DFT results

LAK on r2SCAN geometries predicts that W-doped In2O3 (Ia-3, 6.25% of In sites substituted, 1.9×10²¹ cm⁻³) (ordered neutral dopants, site CN = 6 (O neighbors), undoped-host lattice (r2SCAN), site sym. 2, w/o SOC) (remark: not checked against measurements; another form is close in energy, and other methods may prefer it) has a Fermi level referenced to the CBM in the charged, jellium-compensated undoped cell with as many conduction electrons of 1.660 eV.

transition-state theory on optB88-vdW//r2SCAN+rVV10 gives the reaction SiH3(NiPr2) → SiH2(NiPr2)* + H* (SiH3(NiPr2) = (diisopropylamino)silane) at a full inhibitor layer of aniline (bound by aniline → C6H6N* + ½ H2; 2.0 per nm²) on bare W(110) (1.48 nm² cell, gas at 10 Pa) (remark: not checked against measurements; assumes that the H is carried off; with estimated vibrations) a log10 of net reaction events per site per second at 150 °C, disregarding competing reactions of 4.3, a log10 of net reaction events per site per second at 250 °C, disregarding competing reactions of 4.3 and a log10 of net reaction events per site per second at 350 °C, disregarding competing reactions of 4.3.

B2GP-PLYP-D3(BJ)//ωB97X-D3(BJ) gives the gas-phase dissociative ionization e⁻ + BH2(OtBu) → BH(OtBu)⁺ + H + 2 e⁻ (remark: not checked against measurements) a thermochemical threshold at 0 K of 9.99 eV.

rev-vdW-DF2 gives IrSi(011) (Si termination, axes b < a < c) with a NH adlayer (in-plane cell area 1.57 nm²) (remark: the surface itself rearranges) a work function of the adsorbate-covered surface at 10.2 per nm² of 4.07 eV and an adsorbate Bader charge, averaged over the adlayer, at 10.2 adsorbates/nm² of -1.17 e.

RPBE//rev-vdW-DF2 predicts that the Al(C2H5)3F* + RuF4* → Al(C2H5)2F* + Ru(C2H5)F4* step on the (100) surface of RuAl with Al termination (remark: the barrier may be too low, as DFT didn't follow the whole path) has an activation energy relative to the separately adsorbed reactants of 1.23 eV.

r2SCAN on HSE06 geometries gives a copper dopant on a gallium site (Cu(Ga)) in monoclinic Ga2O3 (charge +1, spin 3/2, on the Ga site with 6 O at a mean 2.00 Å, about Cs symmetry, nucleus: Cu with 6 O at 1.94 to 2.03 Å, part of the defect and with the most spin) (remark: not checked against measurements) a copper-63 quadrupolar coupling constant of -8.23 MHz.

a collision-limit estimate on PBE0-D3(BJ) gives the gas-phase reaction Os(PF3)4 → Os(PF3)3 + PF3 (remark: not checked against measurements; a ground state's spin is unsure) a log10 of the upper limit to the high-pressure-limit rate constant (s⁻¹) at 200 °C of -5.6, a log10 of the upper limit to the high-pressure-limit rate constant (s⁻¹) at 300 °C of -1.2 and a log10 of the upper limit to the high-pressure-limit rate constant (s⁻¹) at 400 °C of 1.9.

DD-PBE0 on HSE06 geometries gives Cr on Hf's site in monoclinic HfO2 [P21/c] (charge 0, spin 1, about C1 symmetry, nucleus: O with 1 Cr at 1.80 Å and 2 Hf at 2.14 to 2.18 Å, 1.8 Å from the atom with the most spin) an a_iso(¹⁷O) of 5.58 MHz, an anisotropic part b of the ¹⁷O hyperfine interaction (A∥ = a_iso + 2b) of -6.20 MHz, a ¹⁷O NQCC of -3.16 MHz and a spin-up minus spin-down electron count in the atom's Voronoi cell of -0.033 electrons.

r2SCAN meta-GGA predicts that polar orthorhombic ZrO2 (space group 29) with cation-site B at 6.25% and compensating O vacancies on 1.56% of the O sublattice (σ = 0, single SQS configuration, Zr30B2O63) (remark: not checked against measurements) has a cell length a of 5.281 Å, a b of 5.058 Å and a c of 5.103 Å.

r2SCAN-D4/SMD//B3LYP-D4 with no outer waters gives the reaction [SnF3(OH)3]²⁻ + HF ⇌ [SnF4(OH)2]²⁻ + H2O in aqueous solution (remark: not checked against measurements, and ωB97M-V/SMD's mean absolute error on binding constants is 8.1 log units) a log K_eq at 25 °C of 9.7.

r2SCAN+rVV10 gives atomic O adsorbed on 4H-SiC(0001), with one OH on each top Si atom (surface concentration 1.02E14 cm-2) (remark: an idealized termination; at best metastable, as a reacted form is lower in r2SCAN+rVV10) an E_def(surface) of 0.75 eV, an interaction energy of adsorbate and substrate frozen in their adsorbed geometries of -1.21 eV, a nonlocal vdW term of the adsorption energy of -0.10 eV, a change in zero-point energy upon adsorption of 0.08 eV and a top harmonic vibrational wavenumber of the adsorbate of 983 cm^-1.

transition-state theory on r2SCAN+rVV10 gives the reaction C4H9S* + H2 → BuSH + H* at a full inhibitor layer of butanethiol (bound by BuSH → C4H9S* + ½ H2; 6.1 per nm²) on bare Cu(111) (1.48 nm² cell, gas at 10 Pa) (remark: this method missed its lab check on layers' densities and losses; a higher saddle may lie on the way) a log10(k_−1/s⁻¹) for the reverse step at 250 °C of 10.1 and a lg of the reactive collision probability at the surface at 250 °C of -13.6.

harmonic transition-state theory on rev-vdW-DF2 gives SiH3SiH2(a) → SiH3(a) + SiH2(a) at the Si-terminated TaSi2(10-12) surface (remark: this method missed its lab check on barriers; only an estimate, as no saddle converged) a lg(k_fwd/s⁻¹) at 200 °C of 10.7, a lg(k_fwd/s⁻¹) at 300 °C of 11.0, a lg(k_fwd/s⁻¹) at 400 °C of 11.2 and a 300 °C reverse rate constant per site at unit coverages, log10(k/s⁻¹) of 8.4.

DFT (PBEsol) gives the band of the antisymmetric Si-H stretch of SiH3 bonded to Si (one mode per cell) at the reacting site after the step Si2H6(g) → Si2H5* + H* (at two bonded surface atoms (bare Si and bare Si)) on otherwise H-terminated Si(110) (in-plane cell area of 1.3 nm²) (remark: the product may have lower forms) a harmonic frequency of 2157 cm^-1.

HSE06-D3(BJ)//r2SCAN+rVV10 gives the reaction Zn* + 2 Cl* + Hacac(g) → Zn vacancy + ZnCl(acac)(g) + HCl(g) at a top Zn atom (originally bonded to 4 Cl) on δ-ZnCl2 cut to expose its (100) plane (surface area of 1.82 nm² per cell) (remark: r2SCAN+rVV10 missed its lab check on which materials etch) an overall reaction energy per atom removed of 2.75 eV.

rev-vdW-DF2 predicts that (CH3)2NNH2* on Ru(0001) has a change in zero-point energy upon adsorption of 0.06 eV, a total net Bader charge summed over the adsorbate atoms of 0.16 e, an adsorption-induced work function change at a coverage of one adsorbate per 1.02 nm² of -1.61 eV and a top harmonic vibrational frequency of the adsorbed species of 3368 cm^-1.

RPBE gives pseudomorphic Cu/Au(110) (remark: the same calculation in r2SCAN+rVV10 missed its lab check on wetting; two layers have merged into one denser, buckled layer) a layer-resolved formation energy per atom, ML 3, relative to unstrained bulk metal of -0.06 eV.

r2SCAN meta-GGA gives an O atom (bonded to 1 Ga and 2 Zn; 3.19 Å from the defect) at an O vacancy holding one H (charge +1; as H on metal; the missing O was bonded to 1 In, 1 Ga and 1 Zn; nearest metals Ga at 2.0 Å, Zn at 2.0 Å, In at 2.5 Å, Zn at 3.2 Å and In at 3.4 Å) in amorphous InGaZnO4 (a-InGaZnO4) (remark: such values missed their lab check; a learned potential made the glass) a ¹⁷O C_Q of 5.38 MHz and an asymmetry parameter of the nuclear quadrupole interaction of 0.37.

r2SCAN with spin–orbit coupling gives Hf2 Ni2 Sn1 [P4_2/mnm, No. 136] (crystal structure from r2SCAN) a (ρ₀λ)_a, constant mean free path of 37.3 ×10⁻¹⁶ Ω m², a ρ₀λ product along c (constant mean free path approximation) of 20.8 ×10⁻¹⁶ Ω m² and a ρλ product (constant mean free path, from the direction-averaged conductivity) of 29.5 ×10⁻¹⁶ Ω m².

BEEF-vdW on rescaled rev-vdW-DF2 geometries gives the Al3Ti(110) slab with one Ta atom substituted at the Ti site 1.3 Å below its Al-terminated surface (remark: the same calculation in rev-vdW-DF2 missed its lab check on pure metals) a substitutional energy of Ta at the Ti site (μ_Ta and μ_Ti from the pure solids) of 0.19 eV and a seg. energy (ref. like site at depth 4.0 Å, negative favors this site) of -0.04 eV.

r2SCAN meta-GGA gives the nitrogen-hydrogen pair (N(O)–H(i)) in hafnon (HfSiO4) (charge +2, C1 symmetry, atom: the defect's H, with 1 N as neighbours) a maximum eigenvalue of the atom's 3×3 on-site Hessian block (all other atoms frozen) of 37.5 eV/Å², a self-force constant along the middle principal axis with the rest of the lattice frozen of 7.09 eV/Å², a lowest eigenvalue of the single-atom Hessian (all other atoms frozen) of 2.98 eV/Å² and an E_ZP(H) − E_ZP(D) in the harmonic approximation of 96 meV.

transition-state theory on ωB97M-V//r2SCAN+rVV10 gives H2O adsorbed on a full inhibitor layer of hexafluoroacetylacetone (enol) (bound by Hhfac + NH2* → C5HO2F6* + NH3; 1.7 per nm²) on amorphous Si3N4 with 4.3 NH2 and 4.3 NH per 100 Å² of surface (supercell area 1.16 nm², p_gas = 10 Pa) (remark: r2SCAN+rVV10 missed its lab check on layers' densities and losses; one patch of a glass that a learned potential made; the slab has a lower form) a log10 θ_eq of the intact molecule at 250 °C, neglecting reactions of -8.4.

r2SCAN with half a core hole predicts that an O atom (of a hydroxyl; neighbours Zn at 1.97 Å (which has 4 O), In at 2.11 Å (6 O); H at 0.984 Å; 0.98 Å from the defect) at interstitial H (charge +1; as a hydroxyl; nearest metals Zn at 2.5 Å, In at 2.7 Å, Zn at 2.8 Å, Ga at 3.0 Å and Zn at 3.0 Å) in amorphous phase of In-Ga-Zn-O with 1:3:2 cation stoichiometry (1 eV broadening, energies calibrated against the measured ZnO peak) (remark: not checked against measurements; a learned potential made the glass) has a σ_peak (O K-edge absorption, 1st of 2 peaks) of 0.63 Mb and a σ_abs at O K-edge peak 2 of 2 of 1.72 Mb.

r2SCAN meta-GGA gives a Ga atom (bonded to 4 O; 3.17 Å from the defect) at an O vacancy holding two H (charge +2; as one H on metal and a hydroxyl; the missing O was bonded to 2 Ga and 1 Zn; nearest metals Ga at 1.8 Å, Zn at 1.9 Å, Ga at 2.0 Å, Ga at 3.2 Å and Ga at 3.4 Å) in amorphous phase of In-Ga-Zn-O with 1:1:4 cation stoichiometry (remark: such values missed their lab check; a learned potential made the glass) a C_Q(⁷¹Ga) of -8.1 MHz and an asymmetry parameter of the nuclear quadrupole interaction of 0.26.